Simulation summary

compound, space group, case, functional, remark, result
MgNi₂O₄, I4₁/a, -, r²SCAN, -, magnetic moment on the nickel atom 0.84 Bohr magnetons; magnetic moment on the oxygen atom 0.06 Bohr magnetons
BiGa₂S₄, P4/nnc, P substitutional on S, r²SCAN with HSE06 band edges, -, number of unpaired electrons (q = +1) 0.00; number of unpaired electrons (q = 0) 1; number of unpaired electrons (q = -1) 0.00
CaCo2Si2, I4/mmm, "(103) surface, ending in Co over Si", r²SCAN, -, surface energy per unit area 1.60 J/m2
Cu2ZnSnSe2S2, Fmm2, "(010) surface, ending in ZnSnS2 over Se, from the bulk band edges", r²SCAN, -, electron affinity (EA) 5.07 eV
B19 TiPd, -, "(001) slab, Pd-terminated, with Ti beneath", r²SCAN, -, sphere-integrated magnetisation of the outermost titanium atoms 1.15 Bohr magnetons
wittichenite BiCu₃S₃, -, "(011) slab, S-terminated, with Cu and S beneath, from the bulk band edges", r²SCAN, -, electron affinity (EA) 4.07 eV
Ca8AsP3I4, R-3m, "I vacancy, site 9d at 0.5 0 0.5", r²SCAN+rVV10 with HSE06 band edges, -, emission linewidth at 300 K for hole capture by the 0 charge state 0.34 eV
NiGe₂, Cmce, "(100) slab, terminated by a half layer of Ge, with Ni beneath", r²SCAN, -, vertical relaxation of surface germanium (negative towards the centre of the slab) -0.23 Å
Zn2SnSiP4, I-4, "Zn vacancy, site 2c at 0 0.5 0.25, in the growth that favours it most", r²SCAN with HSE06 band edges, further charges may be stable, ΔH_f (E_F = E_VBM + E_g/2) 1.74 eV
NASICON-type RbSn₂(PO₄)₃, -, "vacant O site, frac. coords [0.03, 0.83, 0.1], Wyckoff symbol 18f", HSE06, further charges may be stable, trap level E_t − E_v (0/2+) 3.02 eV; trap depth E_c − E_t (0/2+) 2.68 eV; trap level E_t − E_v (2−/0) 5.14 eV; trap depth E_c − E_t (2−/0) 0.56 eV
SI₂O₆, C2/c, "N substitutional on O, frac. coords [0.22, 0.49, 0.14], Wyckoff symbol 8f", HSE06, -, trap level E_t − E_v (0/+) 0.46 eV; trap depth E_c − E_t (0/+) 2.62 eV; trap level E_t − E_v (−/0) 1.39 eV; trap depth E_c − E_t (−/0) 1.70 eV
HoZn2, Imma, "(101) surface, ending in 2 Zn over Ho", r²SCAN, -, surface energy per unit area 1.56 J/m2